Within DFT-HSE06, YbPt5 (#8) (biaxially strained by -1% in the (001) plane) is found to have a D(E) averaged from about 0.2 eV below to about 0.2 eV above EF of 0.811 states/eV per atom. Within PBE0-1/3, Ga3Se2S (#156) (at 4 GPa) is found to have a theoretical direct band gap of 3.170 eV. Within r2SCANh, Cs2LiBiCl6 (#225) (fixed Cs2LiInCl6 cell) is found to have a theoretical direct band gap of 5.090 eV. Within DFT (LDA), VRhCoPt (#47) is found to have a theoretical Eg of 0.00 eV.